Calculated properties

With DFT-r2SCAN, we obtain for Ba2Ni3Pd12Ag2 (R-3m) an average volume per atom of 17.1 Å³/atom. With DFT-r2SCAN, we obtain for Ca2CoRu3B4 (P-4m2) an average volume per atom of 14.8 Å³/atom.